First-principles data

According to DFT (r2SCAN), hexagonal Co3Mn (P-6m2, #187) has a colour CIELAB (L*) of 83, a colour CIELAB (a*) of -2, a colour CIELAB (b*) of 3 and a colour CIELAB (C*) of 3. According to DFT (r2SCAN), monoclinic Ba2PtSi (P21/m, #11) has a colour CIELAB (L*) of 69, a colour CIELAB (a*) of 1, a colour CIELAB (b*) of 1 and a colour CIELAB (C*) of 1. At the DFT (r2SCAN) level, Ag6Zn7 (R-3m) shows a colour CIELAB (L*) of 87, a colour CIELAB (a*) of 1, a colour CIELAB (b*) of 0.00 and a colour CIELAB (C*) of 1. According to DFT (r2SCAN), LaNbSn3 (P63/mmc) has a colour CIELAB (L*) of 79, a colour CIELAB (a*) of -2, a colour CIELAB (b*) of -4 and a colour CIELAB (C*) of 4. According to DFT (r2SCAN), hexagonal GeLaZn (P-6m2, #187) has a colour CIELAB (L*) of 69, a colour CIELAB (a*) of 0.00, a colour CIELAB (b*) of -5 and a colour CIELAB (C*) of 5. According to DFT (r2SCAN), hexagonal CGeMn2 (P63/mmc, #194) has a colour CIELAB (L*) of 78, a colour CIELAB (a*) of 2, a colour CIELAB (b*) of 4 and a colour CIELAB (C*) of 4. According to DFT (r2SCAN), tetragonal Ag2Mg2Sn (P4/mbm, #127) has a colour CIELAB (L*) of 92, a colour CIELAB (a*) of 1, a colour CIELAB (b*) of 2 and a colour CIELAB (C*) of 2. According to r2SCAN+rVV10, monoclinic AsInTe3 (P21/m, #11) has a colour CIELAB (L*) of 79, a colour CIELAB (a*) of 0.00, a colour CIELAB (b*) of -3 and a colour CIELAB (C*) of 3. According to DFT (r2SCAN), LiBa2Cu3Sb4 (P-4m2) has a colour CIELAB (L*) of 64, a colour CIELAB (a*) of 1, a colour CIELAB (b*) of -9 and a colour CIELAB (C*) of 10. At the r2SCAN+U level, cubic MoNb3O12Sr4 (Im-3m, #229) shows a colour CIELAB (L*) of 57, a colour CIELAB (a*) of -25, a colour CIELAB (b*) of -5 and a colour CIELAB (C*) of 25. According to DFT (r2SCAN), monoclinic AgCa8Sn2 (C2/m, #12) has a colour CIELAB (L*) of 75, a colour CIELAB (a*) of 3, a colour CIELAB (b*) of 1 and a colour CIELAB (C*) of 3. At the DFT (r2SCAN) level, orthorhombic GaMg14Ni (Amm2, #38) shows a colour CIELAB (L*) of 94, a colour CIELAB (a*) of 0.00, a colour CIELAB (b*) of -1 and a colour CIELAB (C*) of 1.